DFT (r2SCAN) predicts that Ba2Nb5O9(101) (P4/mmm) has a surface energy γ of 1.5 J m-2. DFT (r2SCAN) predicts that Fe3Pd8(130) (Cmmm) has a surface energy γ of 1.9 J m-2. r²SCAN+rVV10 predicts that HgCd2(110) (I4/mmm) has a surface energy γ of 0.5 J m-2. DFT (r2SCAN) predicts that the (110) surface of TaPd12In3 (Cmmm) has a surface energy γ of 1.6 J m-2. DFT (r2SCAN) gives Li2Ge2O5(010) (Ccc2) a surface energy γ of 0.5 J m-2. DFT (r2SCAN) predicts that Zr5Sn3N(0001) (P6_3/mcm) has a surface energy γ of 1.6 J m-2. DFT (r2SCAN) predicts that K-phase YSiO2N(113) (C2/c) (remark: may be polar) has a surface energy γ of 1.5 J m-2. DFT (r2SCAN) gives the (001) surface of SmZn12 (I4/mmm) a surface energy γ of 1.2 J m-2. r²SCAN+rVV10 gives Zn2TeS(110) (I-42d) a surface energy γ of 0.5 J m-2. r²SCAN+rVV10 gives Na2TaNiSe4(201) (C2/c) (remark: perhaps lowered by a distortion) a surface energy γ of 0.2 J m-2. DFT (r2SCAN) gives Ta3Mo(110) (Immm) a surface energy γ of 3.0 J m-2. DFT (r2SCAN) gives the (112) surface of Cu2BeSnS4 (I-42m) (remark: may be polar) a surface energy γ of 0.5 J m-2. DFT (r2SCAN) predicts that the (112) surface of Zr5Ga3 (I4/mcm) has a surface energy γ of 1.9 J m-2. DFT (r2SCAN) gives the (110) surface of LiYI4 (P2/c) a surface energy γ of 0.1 J m-2. DFT (r2SCAN) predicts that Cr23C6-type Co20Al3B6(110) has a surface energy γ of 2.5 J m-2. DFT (r2SCAN) predicts that Sr24Hf5MoO36(01-1) (P-3) (remark: may be polar) has a surface energy γ of 1.1 J m-2. DFT (r2SCAN) gives CuZr15O32(100) (P1) (remark: perhaps lowered by a distortion) a surface energy γ of 1.3 J m-2. DFT (r2SCAN) gives BaPd2SnSb(100) (P2_1/m) a surface energy γ of 0.8 J m-2. DFT (r2SCAN) gives CaIn2O4(100) (Fd-3m) a surface energy γ of 1.1 J m-2. DFT (r2SCAN) gives monoclinic Ga2S3(110) (remark: may be polar) a surface energy γ of 0.5 J m-2. DFT (PBEsol) predicts that perovskite CaNbO3(121) has a surface energy γ of 1.4 J m-2. DFT (r2SCAN) gives Sr2FeTaO6(10-1) (P2_1/c) a surface energy γ of 1.3 J m-2. DFT (PBEsol) gives L12 Pd3Sn(110) a surface energy γ of 1.7 J m-2. r²SCAN+rVV10 predicts that the (10-1) surface of Sr3Sn2Se7 (P21/c) (remark: perhaps lowered by a distortion) has a surface energy γ of 0.5 J m-2.